First-principles data

CoPdO2 delafossite, +2.4% shear strain between [1-100] and [0001] | r²SCAN | mean nearest-neighbor separation: 1.921 Å | minimum first-shell coordination distance d_min of Co: 1.895 Å | maximum first-shell Co–neighbour separation r_max: 1.900 Å
ScSbS (#129), +3% uniaxial strain along [001] | r²SCAN | D(E) averaged from about 0.2 eV below to about 0.2 eV above E_F: 0.116 states/eV per atom | strain energy: 7.979 meV atom⁻¹ | σ (uniaxial, tension positive): 3.762 GPa